Computed values

Crystal & Symmetry & Case & Method & Remark & Result \\
\hline
NH₂/NH-terminated amorphous Si₃N₄ (4.3 NH₂/nm², 4.3 NH/nm²) & - & reaction [C6H5S]* + Mo(CO)6 → [C6H5S]Mo(CO)5* + CO at a full inhibitor layer of benzenethiol (bound by PhSH + NH2* → C6H5S* + NH3; 3.4 per nm²), lateral cell area: 1.16 nm² & optB88-vdW//r2SCAN+rVV10 & not checked against measurements; its edge-sharing tetrahedra may be unusually reactive; one patch of a glass that a learned potential made; the slab has a lower form & reaction energy to the adsorbed products, relative to the separated reactants 1.45 eV \\
B2 RuAl & Pm-3m & Co on Ru's site & DFT (r2SCAN) & not checked against measurements & one third of the trace of the isotropic elastic dipole tensor, Tr(P)/3 (positive if the defect expands the lattice) -4.0 eV \\
short-circuited TiN(111)/Al₀.₆₇Sc₀.₃₃N(0001)/TiN(111) capacitor with a wurtzite film and Ti-terminated electrodes & - & 8 cation planes thick, ordered alloy with zigzag chains of the rarer cation, at -1% biaxial strain, rock-salt TiN strained to fit the film, abrupt single-domain model & PBEsol with a finer k-mesh on r2SCAN+rVV10 geometries & the same calculation in HSE06 missed its lab check; the electrode is strained by up to 6.5% & E_C − E_F at the interface that the polarisation points away from 0.64 eV; electron Schottky barrier height with polarization pointing toward the interface 1.66 eV; φ_Bp at the interface where P points from the electrode into the film 2.39 eV; hole barrier Φ_h at the interface with positive bound polarization charge 1.37 eV \\
amorphous mixed oxide of indium, gallium and zinc in the atomic proportions 1:1:4 & - & Ga atom (bonded to 4 O; 3.04 Å from the defect) at interstitial H (charge -1; as a hydroxyl; nearest metals Zn at 2.5 Å, In at 2.5 Å, Zn at 2.6 Å, Zn at 2.6 Å and In at 2.7 Å) & DFT (r2SCAN) & not checked against measurements; a learned potential made the glass; it may ionize in a larger cell; metals trap two of the electrons, and in HSE06 such forms are almost never as stable as charge +1; includes a lasting rearrangement of the glass; without the cell's charged background, about 0.2 eV higher per unit of positive charge; with the core hole its sign may differ & initial-state Ga 1s binding energy relative to the average for gallium in the defect-free film -0.26 eV; defect-induced initial-state shift in the Ga 1s binding energy of the same atom 0.03 eV \\
clean (0001) face of Al₂O₃ in the alpha phase & - & C atom (in C2H6FSi; bonded to 3 H and Si; one of 2 alike) of reacted SiMe3F (split into C2H6FSi (on Al and O) and CH3 (on Al)), adsorbed at a surface density of 0.73 × 10¹⁴ per cm² & PBEsol ΔSCF on r2SCAN+rVV10 geometries & not checked against measurements; other products may be lower & core-level C 1s binding-energy shift (relative to C bonded to 3 H and Si in gaseous SiMe3F) -0.62 eV \\
wurtzite GaN co-doped with Zn (4.17% of cation sites) and Ti (4.17% of cation sites) & - & cell and ions relaxed to zero stress, single Ga₄₄Zn₂Ti₂N₄₈ SQS cell & DFT (LDA) & not checked against measurements & lattice parameter a 3.160 Å; lattice parameter c 5.141 Å \\
gas-phase reaction ZnClI → ZnI + Cl & - & - & PBE0-D3(BJ) & - & initial-state Zn-Cl bond length for the ligand that is lost 2.077 Å; sum of Wiberg-Mayer bond orders to the leaving ligand 0.47; relaxed force constant of the dissociating bond 262 N/m; Bader fragment charge of the leaving ligand before dissociation -0.56 e; electronic dissociation energy to unrelaxed fragments 425 kJ/mol \\
interstitial N₂ molecule in a-InGaO with In:Ga = 1:5 & - & adjacent to a void, where the charge 0 state is an N₂ molecule with no metal bound to either N, Fermi energy at the conduction band edge, relative to gaseous N₂ & DFT (r2SCAN) & a learned potential made the glass; not checked against measurements; without dispersion; one site in one model & charged-state formation energy (q = 0) 0.94 eV \\
hexagonal BN & - & C substitutional on N, at the measured lattice, charge 0, spin 1/2, about D3h symmetry, nucleus: B with 3 N at 1.44 to 1.46 Å, 2.9 Å from the atom with the most spin, mean of 3 alike & DD-PBE0 on HSE06 geometries & - & a_iso(¹¹B) -1.28 MHz; ¹¹B anisotropic hyperfine constant b (A∥ = a + 2b) -0.52 MHz; ¹¹B quadrupolar coupling constant C_Q 3.78 MHz; Voronoi spin population of the atom 0.009 electrons \\
acetylacetone (enol) adsorbed on bare Si(100), with buckled dimers (p(2×2)) & - & 0.85 intact molecules per nm² & CCSD(T)-corrected RPA+rSE//r2SCAN+rVV10 & this method missed its lab check; at best metastable, as a reacted form is lower in r2SCAN+rVV10 & adsorbate binding energy E_b (more negative = stronger binding) -2.86 eV \\
antipolar orthorhombic Pbca Hf₀.₅Zr₀.₅O₂ with a calcium cation fraction of 3.12% and a compensating oxygen-vacancy concentration of 1.56% of O sites & - & in-plane cell vectors of the polar phase's (111) plane scaled by -2% biaxial strain, own orientation of lowest energy, one special quasi-random Zr₁₆Hf₁₅CaO₆₃ cell & r2SCAN+rVV10 & not checked against measurements & smallest pseudocubic lattice constant 4.989 Å; median of the three pseudocubic lattice parameters 5.055 Å; largest pseudocubic lattice parameter 5.209 Å \\
ferroelectric orthorhombic HfO₂ & - & W substitutional on Hf, most stable configuration of each charge state & DD-r2SCAN & the supercell may bias an open shell's anisotropy; not checked against measurements & lowest principal value of the force dipole tensor at defect charge q = 0 (positive when it dilates the crystal) -4.0 eV; intermediate principal elastic dipole component, charge 0 (sign convention: positive = expansive) -3.0 eV; elastic dipole tensor, max. principal value (q = 0, > 0 for expansion) -2.8 eV \\
N at the Σ5 (210)[001] symmetric tilt grain boundary in fcc Rh & - & interstitial solute, 6.19×10¹⁴ atoms/cm² & PBEsol + Landauer transport & the same calculation in r2SCAN missed its lab check on pure metals' clean boundaries & additional specific resistance due to the solute 0.319 fΩ m²; specific resistance 0.637 fΩ m²; average probability of electron reflection 59.9 %; ballistic Landauer conductance per unit area 0.9403 ×10¹⁵ S/m² \\
dissociative electron capture by gaseous ZrF(OH) to give Zr(OH) + F⁻ & - & - & r2SCAN-D4//ωB97X-D3(BJ) & not checked against measurements; a ground state's spin is unsure & minimum energy thermochemically required for the reaction at 0 K 3.58 eV \\
MgO(111) after surface hydroxylation, with 13.1 OH/nm² in bridging positions & - & O atom (bonded to O of the surface; accepting 2 H bonds from O) of adsorbed atomic O, adsorbed at a surface density of 1.09 × 10¹⁴ per cm² & PBEsol ΔSCF on r2SCAN+rVV10 geometries & at best metastable, as a reacted form is lower; less sure, as electrons probably drifted into a level that the hole pulls down & E_B(O 1s) (adsorbate-free surface E_vac = 0, calibrated to one experimental line) 533.78 eV; binding energy offset of the oxygen 1s photoemission peak from the substrate's own peak 1.42 eV \\
homogeneous gas reaction in which Pt(CH₂CHCH₂)₂ and Zn(C₂H₅)₂ swap ligands to yield Pt(CH₂CHCH₂)(C₂H₅) and Zn(CH₂CHCH₂)(C₂H₅) & - & - & transition-state theory with Eckart tunneling on PBE0-D3(BJ)//ωB97X-D3(BJ) & not checked against measurements & log10 of the high-pressure-limit rate constant (cm³ molecule⁻¹ s⁻¹) at 100 °C -21.6; log10 of the high-pressure-limit rate constant (cm³ molecule⁻¹ s⁻¹) at 200 °C -19.5; log10 of the high-pressure-limit rate constant (cm³ molecule⁻¹ s⁻¹) at 300 °C -18.8; log10 of the high-pressure-limit rate constant (cm³ molecule⁻¹ s⁻¹) at 400 °C -18.2 \\
gas-phase reaction Ga(tfac)3 → Ga(tfac)2 + tfac & - & tfac: trifluoroacetylacetonato & a collision-limit estimate on ωB97M(2)//PBE0-D3(BJ) & not checked against measurements & log10 k_∞ (s⁻¹), upper bound, 200 °C -24.2; log10 k_∞ (s⁻¹), upper bound, 300 °C -16.2; log10 k_∞ (s⁻¹), upper bound, 400 °C -10.5 \\
Ru(0001) slab with an ordered (2×2) overlayer of O adatoms in threefold hcp positions (¼ monolayer) & - & Ru atom (in O2Ru; bonded to 2 O, and to 2 Ru of the surface) of reacted RuO4 (split into O2Ru (on Ru) and 2 × O (on Ru)), adsorbed at a surface density of 0.99 × 10¹⁴ per cm² & RPBE ΔSCF on r2SCAN+rVV10 geometries & its lab check passed, but had no case like this; other products may be lower; less sure for a transition metal in a compound & binding energy of the Ru 3d5/2 photoemission line (zero at the Fermi level, calibrated using one measured line) 281.02 eV; binding energy offset of the ruthenium 3d5/2 photoemission peak from the substrate's own peak 1.03 eV \\
hydrogenated amorphous silicon, with 10% H (modelled as H12Si108) & - & reaction Si-H + H2 → Si-H + H2 of one molecule with one Si-H bond, at one 1.49 Å bond picked for a low transition state, with the attacked Si bonded to 2 H and 2 Si, and the leaving H to 1 Si & transition-state theory on r2SCAN+rVV10 & not checked against measurements; a learned potential made the glass; other bonds change too; some cells of the glass have a lower form; the highest of 2 saddles; rough, as the saddle's unstable mode wasn't resolved; a higher saddle may lie on the way; no tunnelling or back reaction & log10 per-bond rate (s⁻¹, equilibrated with 1 bar of gas, 400 °C) -7.7; log10 per-bond rate (s⁻¹, equilibrated with 1 bar of gas, 900 °C) -1.5 \\
decomposition Al(CH₃)₂I* → Al(CH₃)₂* + I* over Al-terminated γ-TiAl(110) & - & - & optB88-vdW//rev-vdW-DF2 & the same calculation in rev-vdW-DF2 missed its lab check; no saddle, as the path falls straight to the products; a reactant or product has no intact minimum; further bonds break past the saddle & maximum energy along the proposed reaction path, relative to the gas-phase reactant -1.33 eV \\
F on O's site in amorphous Ga-Zn oxide (Ga:Zn = 1:1) & - & at an O site originally bonded to Ga at 1.83 Å, Ga at 1.88 Å, Zn at 1.99 Å, Fermi level at the conduction band minimum, against ½F2 and ½O2 & hybrid DFT (HSE06) & a learned potential made the glass; not checked against measurements; one site in one model; includes a lasting rearrangement of the glass & charged-state formation energy (q = -1) 0.03 eV \\
adsorbate-free AlN(101̄0) & - & etch step SF4(g) → 2 F (each on 1 Al) + SF2 (on 1 N) (SF4 breaking its S-F bond), periodic slab with a lateral area of 0.93 nm² & HSE06-D3(BJ)//r2SCAN+rVV10 & not checked against measurements & E_rxn (product minus isolated reactants) -5.94 eV \\
atomic iridium on the Ir(111) surface precovered with carbon at 3.9 atoms/nm² & - & simulation cell of 1.03 nm² in the surface plane & rev-vdW-DF2 & the search may have missed a lower arrangement of the layer & shortest bond from adsorbate Ir to surface Ir 2.58 Å \\
F-43m phase of SiGe with Ga-for-Si substitution at 6.25% of the Si positions (doping level 1.5×10²¹ cm⁻³) & - & ordered alloy, periodically repeated neutral dopants, lattice constants fixed at the undoped r2SCAN values, no SOC & DFT (r2SCAN) & not checked against measurements & v_doped/v_undoped (band velocity at the Fermi surface, supercell folding corrected) 1.01; unfolded spectral weight at the Fermi level 82 %; fraction of the band's weight on gallium at the Fermi surface 7.5 %; projected weight of the undoped band on the atom to be replaced, at the Fermi surface 2.5 % \\
gas-phase dissociative ionization e⁻ + IrCp(PF3) → IrCp + PF3⁺ + 2 e⁻ & - & - & PBE0-D3(BJ)//ωB97X-D3(BJ) & not checked against measurements; a ground state's spin is unsure & minimum energy thermochemically required for the reaction at 0 K 14.13 eV \\
free pair of neutral helium and scandium atoms & - & lowest-energy state found, with respect to the isolated atoms & scalar-relativistic CCSD(T) & not checked against measurements & interatomic potential at 0.6 Å 79.50 eV; interatomic potential at 0.7 Å 51.37 eV; interatomic potential at 0.8 Å 34.74 eV; interatomic potential at 0.9 Å 23.81 eV; interatomic potential at 1 Å 16.22 eV; interatomic potential at 1.1 Å 10.93 eV \\
aqueous NbO(OH)₂-ONbO(OH)₂ + HF reaction (Nb–O cleavage, Nb₂O₅ cluster model) & - & 3 extra explicit H2O, [etchant] = 1 M, incoming ligand coordinates to the metal first & PBE0-D3(BJ)/SMD//B3LYP-D4 & this method missed its lab check; includes the metal's uptake of water; the metal may hold too few waters; forms with a further bridge, which can be much lower, were left out & reactant-complex free energy at 25 °C, referenced to the free reactants 8.8 kJ/mol; G(TS1) − ΣG(isolated reactants) at 25 °C (Nb–F bond formation and 2 H transfers) 31.3 kJ/mol; relative free energy of the pre-cleavage intermediate carrying a new non-aqua ligand on the metal (25 °C, sum of isolated reactants set to zero) -18.4 kJ/mol; Gibbs free energy change from the separated reactants to the product complex at 25 °C -7.5 kJ/mol \\
amorphous InGaZnO₄ with a low mass density of 5.24 g cm⁻³ & - & H atom (of a hydroxyl; nearest O at 0.996 and 1.60 Å; its O has In at 2.02 Å (which has 4 O), In at 2.12 Å (5 O)) at interstitial H (charge +1; as a hydroxyl; nearest metals Zn at 2.4 Å, In at 2.5 Å, In at 2.7 Å, In at 2.7 Å and Zn at 3.6 Å) & LAK on r2SCAN geometries & such values missed their lab check, which had only other elements; a learned potential made the glass & ²H QCC (C_Q) 0.196 MHz; electric-field-gradient (EFG) asymmetry η 0.11 \\
gaseous Ti(CH3)2Cp2 & - & 10 Pa in 100 Pa N₂ & unimolecular rate theory on PBE0-D3(BJ) & the same calculation in ωB97M-V missed its lab check on main-group rates & log10 of the upper limit to the total single-step unimolecular decomposition rate in s⁻¹ at 100 °C -3.8; log10 of the upper limit to the total single-step unimolecular decomposition rate in s⁻¹ at 200 °C 1.0; log10 of the upper limit to the total single-step unimolecular decomposition rate in s⁻¹ at 300 °C 4.1; log10 of the upper limit to the total single-step unimolecular decomposition rate in s⁻¹ at 400 °C 6.0; minimum possible temperature for the overall single-step unimolecular decomposition rate to reach 0.01 s⁻¹ 130 °C \\
slab model of the tetragonal ZrO₂ (100) surface (P42/nmc, free-standing, 8 cation layers) & - & Miller indices referred to a 3.6 × 3.6 × 5.2 Å cell, 4 H₂O adsorbed per 37 Å² surface cell on each side & LDA on r2SCAN+rVV10 geometries & not checked against measurements & energy measured from the monoclinic (P21/c) bulk and a reservoir of free H₂O at 0 K -208.0 meV per cation; bulk energy of the parent phase with respect to monoclinic P21/c bulk 54.7 meV per cation \\
rutile TiO₂ with 1 Ti replaced by Ca and 2 by Ta in a supercell of 8 formula units & - & space group Cm, lowest-energy configuration sampled, fully relaxed at zero pressure, a ≤ b in the parent rutile frame & DFT-PBEsol & not checked against measurements & lattice parameter a 4.712 Å; lattice parameter b 4.712 Å; c 3.045 Å; V_f.u. 33.79 Å3; maximum deviation from 90° of the angles between lattice vectors 1.6 degrees \\
the gas-phase ligand exchange TiBr4 + SiH2Cl2 → TiBr3Cl + SiH2BrCl & - & - & PBE0-D3(BJ)//ωB97X-D3(BJ) & not checked against measurements & H(products) − H(reactants) at 298 K 5.0 kJ/mol \\